Calculated properties

Calculations on the (101) surface of K2H7P3O9 [P-1] (ending in H (out of HO) over O, H, HO, P, O (out of HO) and P) with DFT (r2SCAN) yield a filled surface-state level above Ev of 0.15 eV and an azimuthally averaged tensile surface stress of 0.0 N/m.

With DFT (r2SCAN), we obtain for the (11-20) surface of SrPdWO6 [P312] (ending in O over O) a filled surface-state level above Ev of 0.11 eV, a surface LUMO depth below the bulk conduction band minimum of 1.28 eV and an azimuthally averaged tensile surface stress of -0.1 N/m.

With DFT (r2SCAN), we obtain for the (010) surface of Al4CO4 [Cmc21] (ending in O (out of CO) over C (out of CO) and 2 Al) a filled surface-state level above Ev of 2.02 eV, a surface LUMO depth below the bulk conduction band minimum of 0.12 eV and an azimuthally averaged tensile surface stress of -0.8 N/m.

With DFT (r2SCAN), we obtain for the (001) surface of Li4NpO5 [I4/m] (ending in Li4NpO5 over Li4NpO5) a filled surface-state level above Ev of 0.16 eV, a surface LUMO depth below the bulk conduction band minimum of 0.37 eV and an azimuthally averaged tensile surface stress of 1.1 N/m.

Calculations on the aluminum fluoride (310) surface [P4/mbm] (AlF3-terminated, with 2 F beneath) with DFT (r2SCAN) yield a filled surface-state level above Ev of 3.53 eV, a surface LUMO depth below the bulk conduction band minimum of 4.97 eV and an azimuthally averaged tensile surface stress of 1.2 N/m.

Calculations on the (001) surface of MgMo2O7 [P21/c] (ending in O over half a plane of O and Mo) with DFT (r2SCAN) yield a filled surface-state level above Ev of 0.22 eV and an azimuthally averaged tensile surface stress of 0.7 N/m.

With r2SCAN+rVV10, we obtain for the (10-1) surface of KPrSiS4 [P21] (ending in Pr over S) (remark: 4f levels left out) a filled surface-state level above Ev of 0.42 eV and an azimuthally averaged tensile surface stress of -0.1 N/m.

Calculations on the barium hydroxybromide (100) surface [Pnma] (Br-terminated, with O beneath) with DFT (r2SCAN) yield a filled surface-state level above Ev of 0.56 eV and an azimuthally averaged tensile surface stress of 0.1 N/m.

With DFT (r2SCAN), we obtain for the S3SnSr (101) surface [Pnma] (S-terminated, with Sr beneath) a filled surface-state level above Ev of 0.26 eV and an azimuthally averaged tensile surface stress of 0.7 N/m.

With DFT (r2SCAN), we obtain for the (01-12) surface plane of potassium hexafluoroiridate(V) [R-3] (F-terminated, with F beneath) a filled surface-state level above Ev of 0.32 eV and an azimuthally averaged tensile surface stress of 0.2 N/m.

Calculations on the (10-14) surface of dolomite CaMg(CO3)2 [R-3] (ending in O over O and CaMgC2O2) with DFT (r2SCAN) yield a filled surface-state level above Ev of 0.41 eV and an azimuthally averaged tensile surface stress of 1.3 N/m.

Calculations on the BrClSn (101) surface [Pnma] (terminated by 2 Br, with Sn beneath) with r2SCAN+rVV10 yield a filled surface-state level above Ev of 0.11 eV and an azimuthally averaged tensile surface stress of -0.1 N/m.

With r2SCAN+rVV10, we obtain for the Cs3O3Sb (100) surface [P2_13] (terminated by 2 Cs, with O beneath) a filled surface-state level above Ev of 0.18 eV and an azimuthally averaged tensile surface stress of 0.4 N/m.

Calculations on the (001) surface of HfZrO4 [P-1] (ending in O over O and Zr) with DFT (r2SCAN) yield a filled surface-state level above Ev of 0.27 eV and an azimuthally averaged tensile surface stress of 3.2 N/m.

With DFT (r2SCAN), we obtain for the Al4BaO12Sb2 (100) surface [I4/m] (terminated by a half-occupied layer of Ba, with 2 O beneath) a filled surface-state level above Ev of 1.29 eV, a surface LUMO depth below the bulk conduction band minimum of 1.67 eV and an azimuthally averaged tensile surface stress of 1.6 N/m.

With DFT (r2SCAN), we obtain for the α-copper(II) iodate (100) surface (O-terminated, with O and O beneath) a filled surface-state level above Ev of 0.13 eV, a surface LUMO depth below the bulk conduction band minimum of 0.29 eV and an azimuthally averaged tensile surface stress of 0.2 N/m.